First-principles data

## cobalt silicide CoSi (space group P6₃/mmc)
TPSS results
remark: doubtful: it includes the strain energy of another functional's geometry
energy relative to the P213 structure: 316.2 meV/atom